Calculated properties

Crystal  Space group  Case  Functional  Result
orthorhombic ScCoC₂  No. 38  on the lattice of YCoC2  DFT-HSE06  mean density of states in a window of roughly ±0.2 eV centred on EF 0.224 states/eV per atom; average vF 4.389 10⁵ m/s
orthorhombic TaMo₂Pt  No. 40  -  DFT-r2SCAN  mean density of states in a window of roughly ±0.2 eV centred on EF 0.989 states/eV per atom
orthorhombic TaAlB  No. 63  -  DFT-PBEsol  mean density of states in a window of roughly ±0.2 eV centred on EF 0.343 states/eV per atom; direction-averaged Drude plasma frequency 4.995 eV; direction-averaged ρλ 12.17 10⁻¹⁶ Ω m²
tetragonal Ag₄Cu₂Ga  No. 139  -  DFT-r2SCAN  mean density of states in a window of roughly ±0.2 eV centred on EF 0.259 states/eV per atom
tetragonal MnFe₂Ni  No. 139  +1% biaxial strain in the (001) plane  r2SCAN-L  mean density of states in a window of roughly ±0.2 eV centred on EF 0.899 states/eV per atom; average vF 2.905 10⁵ m/s; spin polarization P close to the Fermi level -1.38 %; maximum local spin moment 2.111 μB
orthorhombic HfGe₂  No. 63  -  HSE03+SOC  mean density of states in a window of roughly ±0.2 eV centred on EF 0.267 states/eV per atom
rhombohedral PbGe₇  No. 146  -  DFT-HSE06  mean density of states in a window of roughly ±0.2 eV centred on EF 0.191 states/eV per atom
monoclinic Zr₂RhGe  No. 11  -  MS0  mean density of states in a window of roughly ±0.2 eV centred on EF 0.820 states/eV per atom
rhombohedral AlGeSi₆  No. 146  -  optB88-vdW  mean density of states in a window of roughly ±0.2 eV centred on EF 0.225 states/eV per atom
tetragonal CaYNi₂  No. 123  on the lattice of CaYPt2  SG4  mean density of states in a window of roughly ±0.2 eV centred on EF 0.609 states/eV per atom; average vF 4.377 10⁵ m/s
tetragonal TaMoN  No. 129  -  DFT-PBEsol  mean density of states in a window of roughly ±0.2 eV centred on EF 0.251 states/eV per atom; direction-averaged Drude plasma frequency 5.675 eV; ħω_p,ab 6.758 eV; c-axis unscreened plasma energy 2.300 eV; direction-averaged ρλ 12.71 10⁻¹⁶ Ω m²; product of resistivity and electron mean free path in the ab plane 9.028 10⁻¹⁶ Ω m²
SnGe3C2  P3m1  +0.8% biaxial strain in the (0001) plane  DFT-r2SCAN  mean density of states in a window of roughly ±0.2 eV centred on EF 0.112 states/eV per atom; strain energy per atom 1.511 meV/atom; mean in-plane stress σ∥ (positive = tensile) 1.824 GPa
Rh2GaB2  I4/mmm  -  DFT-PBEsol  mean density of states in a window of roughly ±0.2 eV centred on EF 0.331 states/eV per atom; direction-averaged Drude plasma frequency 4.319 eV; ħω_p,ab 4.937 eV; c-axis unscreened plasma energy 2.687 eV; direction-averaged ρλ 12.94 10⁻¹⁶ Ω m²; product of resistivity and electron mean free path in the ab plane 9.799 10⁻¹⁶ Ω m²
ScTiN  P3m1  -  DFT-PBEsol  mean density of states in a window of roughly ±0.2 eV centred on EF 0.742 states/eV per atom; average vF 2.286 10⁵ m/s; direction-averaged Drude plasma frequency 2.970 eV; ħω_p,ab 3.264 eV; c-axis unscreened plasma energy 2.270 eV; direction-averaged ρλ 16.89 10⁻¹⁶ Ω m²
rhombohedral LaNiAl₄Ge₂  No. 166  +2% biaxial strain in the (0001) plane  AM05  mean density of states in a window of roughly ±0.2 eV centred on EF 0.254 states/eV per atom
tetragonal MnOsSi₄  No. 123  -  TASK  mean density of states in a window of roughly ±0.2 eV centred on EF 0.326 states/eV per atom
orthorhombic Sc₂ZrN₃  No. 71  -1.5% uniaxial strain along [010], other dimensions held  DFT (LDA)  mean density of states in a window of roughly ±0.2 eV centred on EF 0.178 states/eV per atom; strain energy per atom 4.293 meV/atom; σ_uniaxial (tensile > 0) -8.594 GPa
ZrIrZnIn  F-43m  +2% uniaxial strain along [110]  DFT-r2SCAN  mean density of states in a window of roughly ±0.2 eV centred on EF 0.172 states/eV per atom; average vF 2.561 10⁵ m/s; strain energy per atom 1.036 meV/atom; σ_uniaxial (tensile > 0) 1.210 GPa
rhombohedral Sc₂Au₂C  No. 166  -  vdW-DF2  mean density of states in a window of roughly ±0.2 eV centred on EF 0.234 states/eV per atom
hexagonal Sc₅In  No. 189  -  DFT-PBEsol  mean density of states in a window of roughly ±0.2 eV centred on EF 1.819 states/eV per atom; Voigt–Reuss–Hill shear modulus 31.36 GPa; aggregate Young's modulus Y (VRH) 80.51 GPa; stiffness matrix element C11 95.23 GPa; stiffness matrix element C12 44.43 GPa; stiffness matrix element C13 41.49 GPa
orthorhombic TiHg  No. 51  on the lattice of TiAu  MS-B86bl  mean density of states in a window of roughly ±0.2 eV centred on EF 1.109 states/eV per atom; average vF 2.324 10⁵ m/s
cubic WPdNi₄  No. 216  -  HISS  mean density of states in a window of roughly ±0.2 eV centred on EF 0.481 states/eV per atom
monoclinic InGaSb₂Se₂Te₄  No. 6  -  DFT (LDA)  mean density of states in a window of roughly ±0.2 eV centred on EF 0.189 states/eV per atom
Fe4Al3Ge  P4/mmm  -  AM05  mean density of states in a window of roughly ±0.2 eV centred on EF 1.010 states/eV per atom; spin polarization P close to the Fermi level -48.58 %; maximum local spin moment 0.666 μB
monoclinic In₈SnPb  No. 12  -2.4% biaxial strain in the (010) plane, other dimensions held  DFT-r2SCAN  mean density of states in a window of roughly ±0.2 eV centred on EF 0.405 states/eV per atom
tetragonal Ni₅Cu  No. 123  on the lattice of Ni5Ag  DFT-r2SCAN  mean density of states in a window of roughly ±0.2 eV centred on EF 1.191 states/eV per atom; spin polarization P close to the Fermi level -72.34 %; maximum local spin moment 0.846 μB
tetragonal TaNi₆In  No. 123  -  DFT-HSE06  mean density of states in a window of roughly ±0.2 eV centred on EF 0.114 states/eV per atom
tetragonal TaAg₂Cu₃  No. 99  at 4 GPa  DFT (LDA)  mean density of states in a window of roughly ±0.2 eV centred on EF 0.502 states/eV per atom
hexagonal Mo₄ZnGaC₂  No. 187  -  SOGGA11  mean density of states in a window of roughly ±0.2 eV centred on EF 0.552 states/eV per atom
orthorhombic Ti₅Ge  No. 65  -  GAM  mean density of states in a window of roughly ±0.2 eV centred on EF 1.247 states/eV per atom
tetragonal Ag₃ZnIn₂  No. 123  -  rMS-RPBEl  mean density of states in a window of roughly ±0.2 eV centred on EF 0.280 states/eV per atom
rhombohedral Y₂VCu₃  No. 166  on the lattice of Y2VIr3  HSE12s  mean density of states in a window of roughly ±0.2 eV centred on EF 0.463 states/eV per atom; spin polarization P close to the Fermi level -29.45 %; maximum local spin moment 2.831 μB